DFT results

| compound | space group | system | method | calculated band gap [eV] |
|---|---|---|---|---|
| (10-11) Al4CuIr2 surface | R-3m | 10.8-Å-thick slab | LDA | 0.0 |
| scheelite SrWO4 | I41/a | - | PBE0 | 6.8 |
| (010) AuFeSb4 surface | P21/c | 9.6-Å-thick slab | PBEsol+DMFT | 0.0 |
| CaAuIn | Pnma | (100) surface, 14.6 Å film | HSE06 | 0.0 |